Calculated properties

[DFT (LDA)] rutile TiO2 (P42/mnm): computed energy band gap = 1.77 eV; vs expt.: band gap = 3.0 eV (rutile, direct)
[GLLB-SC] rhombohedral Zr3Ge3N8 (R3): CBM effective mass = 0.89 m_e
[DFT-PBE] trigonal GaAlN2 (P3m1), +1% uniaxial strain along [1-100]: average volume per atom = 11.3 Å³/atom
[DFT-PBEsol] monoclinic silicon dioxide (SiO2) (C2): CBM effective mass = 0.59 m_e; vs expt.: SiO2 (amorphous): electron mass = 0.5 m_e (film, tunnelling effective mass, thermally grown thin oxide, Fowler-Nordheim tunnelling)